m-HfO<sub>2</sub>, pair made of copper in an interstitial position and a lanthanum substitutional on hafnium (Cu<sub>i</sub>–La<sub>Hf</sub>), charge -1, spin 1/2, about C1 symmetry, nucleus: O with 4 Hf at 2.08 to 2.32 Å and 1 Cu at 2.23 Å, 2.23 Å from the atom with the most spin by PBEsol on HSE06 geometries (remark: this charge is never the stable one) => isotropic ¹⁷O hyperfine coupling a -54.3 MHz, axial ¹⁷O hyperfine coupling b (A∥ = a + 2b) -11.5 MHz, quadrupole coupling eQVzz/h of ¹⁷O 1.45 MHz, net spin on the atom (in its Voronoi cell) 0.084 electrons
α-Al<sub>2</sub>O<sub>3</sub>, platinum in an interstitial position (Pt<sub>i</sub>), charge +1, spin 1/2, about C1 symmetry, nucleus: O with 4 Al at 1.91 to 2.03 Å and 1 Pt at 2.31 Å, 2.31 Å from the atom with the most spin by DD-PBE0 on HSE06 geometries => isotropic ¹⁷O hyperfine coupling a -62.0 MHz, axial ¹⁷O hyperfine coupling b (A∥ = a + 2b) -13.7 MHz, quadrupole coupling eQVzz/h of ¹⁷O 1.58 MHz, net spin on the atom (in its Voronoi cell) 0.082 electrons
HfZrO<sub>4</sub> (Pc, No. 7), pair made of a tungsten substitutional on hafnium and an aluminum substitutional on zirconium (W<sub>Hf</sub>–Al<sub>Zr</sub>), polar orthorhombic phase, Hf and Zr in alternate (001) planes, charge -2, spin 3/2, about C1 symmetry, nucleus: O with 1 Hf at 2.03 Å and 2 Zr at 2.03 to 2.14 Å, 2.89 Å from the atom with the most spin by DD-PBE0 on HSE06 geometries => isotropic ¹⁷O hyperfine coupling a -7.12 MHz, axial ¹⁷O hyperfine coupling b (A∥ = a + 2b) -0.82 MHz, net spin on the atom (in its Voronoi cell) 0.031 electrons
cubic Y<sub>2</sub>O<sub>3</sub> (Ia-3, No. 206), scandium substitutional on yttrium (Sc<sub>Y</sub>), charge +1, spin 1/2, on the Y site with 6 O at a mean 2.28 Å, about C1 symmetry, nucleus: O with 4 Y at 2.23 to 2.34 Å, 3.06 Å from the atom with the most spin by PBEsol on HSE06 geometries => isotropic ¹⁷O hyperfine coupling a -1.27 MHz, axial ¹⁷O hyperfine coupling b (A∥ = a + 2b) -5.34 MHz, quadrupole coupling eQVzz/h of ¹⁷O 0.75 MHz, net spin on the atom (in its Voronoi cell) 0.034 electrons